[a learned potential] a-Ge₃₁Ga₁₃Te₄₄.₈Se₁₁.₂: mean coordination = 3.05